First-principles data

crystal  space group  system  theory  volume [Å³ per atom]
InGa5N4  Cmc21  -  r²SCAN  14
tetragonal Co4Pd6Pt4Be  I4/mmm, no. 139  -  GGA-PBEsol  13
tetragonal TiRuO4  P-421m, no. 113  -  r²SCAN  10
monoclinic SnSi3  C2, no. 5  -  r²SCAN  24
MgCoSb2  P-3m1  -  r2SCAN+rVV10  20
triclinic Ag2ZnCoS3  P1, no. 1  -  r2SCAN+rVV10  17
tetragonal Na2MgAs2  P4/mbm, no. 127  -  r2SCAN+rVV10  22
YAl3O6  P21/c  no spin  r²SCAN  10
orthorhombic ZrGe3  Cmcm, no. 63  -  r²SCAN  18
monoclinic Sc3O4  C2/m, no. 12  -  r²SCAN  12
monoclinic Ti3WN6  Cm, no. 8  -  r²SCAN  13
orthorhombic NiPdAu  Cmcm, no. 63  -  r²SCAN  14